Computed values

When Rb₂AuBi (Cmcm) is calculated with DFT-r2SCAN, the electron effective mass is 0.23 m_e.
When ordered ReS₁.₂₅Se₀.₇₅ (P3m1) is calculated with rVV10, the mean atomic volume is 19.4 Å3/atom.